Calculated properties

Compound  Case  Theory  Remark  Result
N2O* → N2* + O* on Ru(0001) with 9.8 × 10¹⁴ O atoms/cm² present beforehand  1.02 nm² of surface per periodic cell  harmonic transition-state theory on optB88-vdW//rev-vdW-DF2  the same calculation in rev-vdW-DF2 missed its lab check on clean surfaces' barriers; the barrier may be too high, as the path starts above the reactants' lowest state  log10 k_f(200 °C) in s⁻¹ 8.7; log10 k_f(300 °C) in s⁻¹ 9.3; log10 k_f(400 °C) in s⁻¹ 9.7; common logarithm of the rate constant of the back reaction in s⁻¹ per site, at 300 °C and unit coverages -10.7; log10(s_r) at 300 °C, with s_r the reactive sticking coefficient without blocking by the layer -0.4
amorphous In-Ga oxide (In:Ga = 2:1)  In atom (bonded to 6 O; 2.51 Å from the defect) at interstitial H (charge +1; as a hydroxyl; nearest metals In at 2.5 Å, In at 2.5 Å, In at 2.6 Å, In at 2.9 Å and Ga at 3.0 Å)  r2SCAN  not checked against measurements; a learned potential made the glass; without the cell's charged background, about 0.2 eV higher per unit of positive charge; with the core hole its sign may differ  initial-state In 1s core-level shift (CLS) from the mean In binding energy in the defect-free film 0.05 eV; In 1s binding energy shift without final-state effects, relative to the same atom in the absence of the defect 0.12 eV
gas-phase formation of WBr4Cl and Al(CH3)2Br from WBr5 and Al(CH3)2Cl via ligand exchange  -  collision-limit rate theory on CCSD(T)//ωB97X-D3(BJ)  not checked against measurements; no saddle was found, and the real rate may be far lower; strong spin-orbit coupling is left out  common logarithm of an upper bound on the second-order rate coefficient in cm³ molecule⁻¹ s⁻¹ at 100 °C in the infinite-pressure limit -10.3; common logarithm of an upper bound on the second-order rate coefficient in cm³ molecule⁻¹ s⁻¹ at 200 °C in the infinite-pressure limit -10.1; common logarithm of an upper bound on the second-order rate coefficient in cm³ molecule⁻¹ s⁻¹ at 300 °C in the infinite-pressure limit -10.0; common logarithm of an upper bound on the second-order rate coefficient in cm³ molecule⁻¹ s⁻¹ at 400 °C in the infinite-pressure limit -9.9
monoclinic zirconium oxide  gallium-chlorine pair (Ga_Zr–Cl_O), charge 0, on the O site with 3 Zr at 2.05 to 2.16 Å, atom: Cl with 1 Ga at 2.31 Å, 2 Zr at 2.49 to 2.53 Å and 7 O at 2.70 to 2.97 Å, part of the defect  r2SCAN  -  ground-state q_Bader(Cl) -0.67 e
SiO2/Si(001) (model 2)  Si atom (bonded to 2 O at 1.60 to 1.62 Å, 1 H at 1.69 Å and 1 Si at 2.26 Å; bonded to the added H; 0.4 Å into the amorphous SiO2 from the interface) at interstitial H (charge +1; 0.3 Å into the Si from the interface) in a stack  HSE06  one small model of the interface  ground-state IAO charge of Si 1.29 e
MoCp(NO) adsorbed on Mo(111)  -  rev-vdW-DF2  some starts fell apart, so it may be short-lived  intramolecular Mo–N bond length of the adsorbed species 2.08 angstrom; intramolecular Mo–O bond length of the adsorbed species 2.11 angstrom; intramolecular N–O bond length of the adsorbed species 1.48 angstrom
a shorted capacitor of wurtzite Al0.67Sc0.33N (0001) between Ti-ended TiN(111) electrodes  8 cation planes thick, ordered alloy with zigzag chains of the rarer cation, rock-salt TiN strained to fit the film, abrupt single-domain model, polarized from bottom to top, with one N vacancy in the outermost layer at the top interface, one per 55 Å², neutral cell  PBEsol on r2SCAN+rVV10 geometries  not checked against measurements; the electrode is strained by up to 5.6%  E_f(vacancy) (vs. N2 at 0 K, uncorrected) 2.92 eV
amorphous indium gallium zinc oxide with an atomic ratio of In:Ga:Zn = 1:4:1  O atom (bonded to 1 In, 2 Ga and 1 Zn; 2.82 Å from the defect) at interstitial H (charge -1; as H on metal; nearest metals In at 1.9 Å, In at 2.1 Å, Ga at 2.8 Å, In at 3.0 Å and Ga at 3.0 Å)  LAK on r2SCAN geometries  such values missed their lab check; a learned potential made the glass; usually not the lowest form at this charge; the sign means little, as η is near 1  C_Q(¹⁷O) -3.07 MHz